Calculated properties

compound  symmetry  system  method  remark  result
diamond cubic Si  Fd-3m  Zn on Si's site next to interstitial Cr, net spin 4 μB at charge 0 and 5 μB at charge -1  HISS  such values missed their lab check  photoluminescence linewidth at 0 K for recombination of a conduction-band electron with the defect in charge state 0 0.10 eV
ZnSe  -  tin at the zinc position, net spin 1 μB at charge +1 and 0 μB at charge 0  HISS  such values missed their lab check  photoluminescence linewidth at 0 K for recombination of a conduction-band electron with the defect in charge state +1 0.24 eV; emission bandwidth at 0 K for hole capture by a center of charge 0 0.22 eV
4H-SiC  -  aluminum–vacancy complex (Al_Si–V_Si), on the hexagonal site of Si and the quasi-cubic site of Si, net spin 1 μB at charge 0 and 2 μB at charge -1, in a metastable form at charge 0  r²SCAN  the same atoms are lower as another defect; may be a broken-symmetry spin state; the spin is unsure; the pair isn't bound at some charges; such values missed their lab check  photoluminescence linewidth at 0 K for recombination of a conduction-band electron with the defect in charge state 0 0.30 eV
HfZrO4  Pc, No. 7  gold at the hafnium position, net spin 0 μB at charge -3 and 1 μB at charge -4  HISS  it has rearranged away from the named sites; one charge is never the lowest (negative U); the host also self-traps holes; such values missed their lab check  emission bandwidth at 0 K for hole capture by a center of charge -4 0.48 eV